RbYIn2F6 (R3) was studied in DFT-LDA, where its calculated smallest direct gap equals 3.286 eV.
LaZnPO (R-3m) (-1.5% uniaxial strain along [11-20]) was studied in HSE03, where its calculated smallest direct gap equals 1.815 eV, its E(ε) − E(0) equals 1.971 meV per atom and its σ (uniaxial, tension positive) equals -2.278 GPa. As measured, unstrained LaZnPO (P4/nmm) has a band gap of 1.5 eV (approximate).
InAl5As6 (R3) was studied in DFT (PBEsol), where its calculated smallest direct gap equals 1.442 eV.
Within HSE06 hybrid DFT, PbHgS2 (P3m1) is found to have a calculated smallest direct gap of 1.285 eV.